r2SCAN-D4/SMD//B3LYP-D4 run on the aqueous cleavage of the Ga-N bond of GaF2(H2O)-NHGa(OH)2(H2O) (a cluster model of GaN) by HCl, 3 further explicit waters, etchant at 1 mol/L, its parts already together, a path on which the metal first binds the new group (remark: this method missed its lab check; includes the metal's uptake of water; the metal may hold too few waters; forms with a further bridge, which can be much lower, were left out) finished: G_rel of the reactant complex (RC) at 25 °C, with the infinitely separated reactants set to zero = -44.2 kJ/mol, Gibbs energy of activation Δ‡G for TS1 measured from the isolated reactants (formation of the Ga-Cl bond, 25 °C) = -18.6 kJ/mol, relative Gibbs energy ΔG of the intermediate (bond uncleaved, incoming non-water group bound to the metal, 25 °C, separated reactants as zero) = -46.5 kJ/mol, Gibbs free energy of TS2 (Ga–N bond cleavage with H transfer) relative to the separated reactants at 25 °C = 11.3 kJ/mol, Gibbs free energy change from the separated reactants to the product complex at 25 °C = -65.6 kJ/mol
LC-ωPBE-D3(BJ)/SMD//B3LYP-D4 run on the aqueous oxidation of the Si-Ge bond of Si(OH)3-GeH3 (a cluster model of SiGe) by peracetic acid with HF, 3 further explicit waters, etchant at 1 mol/L, its parts already together, multistep oxidation (remark: this method missed its lab check) finished: G_rel of the reactant complex (RC) at 25 °C, with the infinitely separated reactants set to zero = 14.6 kJ/mol, ΔG_TS1 referenced to the separate reactants (Si–O bond making and H transfer, T = 25 °C) = 69.1 kJ/mol, Gibbs free energy of the intermediate (adduct) relative to the separated reactants at 25 °C = 62.2 kJ/mol, Gibbs free energy of TS2 (Ge–O bond formation, Si–Ge and O–O bond cleavage) relative to the separated reactants at 25 °C = 100.8 kJ/mol, Gibbs free energy change from the separated reactants to the product complex at 25 °C = -472.7 kJ/mol
ωB97M-V/SMD//B3LYP-D4 run on aqueous oxidation of the Si-H bond of Si(OSiH3)(SiH3)2-H (a cluster model of silicon's native oxide) by peracetic acid with HF, microsolvated by 3 additional waters, 1 M etchant with its components preassociated, oxidation via a stepwise route (remark: this method missed its lab check) finished: G_rel of the reactant complex (RC) at 25 °C, with the infinitely separated reactants set to zero = 27.1 kJ/mol, Gibbs free energy of the first transition state (Si-O bond formation and 3 H transfers) relative to the separated reactants at 25 °C = 81.3 kJ/mol, Gibbs free energy of the intermediate (adduct) relative to the separated reactants at 25 °C = 74.2 kJ/mol, ΔG(TS2) relative to separated reactants at 25 °C, H–O forms, Si–H breaks, O–O breaks and 3 H transfers = 109.5 kJ/mol, Gibbs free energy change from the separated reactants to the product complex at 25 °C = -423.3 kJ/mol
PBE0-D3(BJ)/SMD//B3LYP-D4 run on aqueous cleavage of the Si-B bond of SiH2(OH)-BH3⁻ (a cluster model of boron-doped silicon) by water (helped by NH3), with 3 extra water molecules treated explicitly, 1 mol L⁻¹ etchant, direct pathway involving no adduct (remark: this method missed its lab check) finished: G_rel of the reactant complex (RC) at 25 °C, with the infinitely separated reactants set to zero = 19.4 kJ/mol, G(TS1) − G(separated reactants), 2 H transfers, 25 °C = 131.2 kJ/mol, G(intermediate) − G(separated reactants) with the bond still intact at 25 °C = 53.9 kJ/mol, Gibbs energy of the second transition state relative to the separated reactants (Si-O forms, Si-B breaks and 2 H transfers, 25 °C) = 69.0 kJ/mol, Gibbs free energy change from the separated reactants to the product complex at 25 °C = -66.2 kJ/mol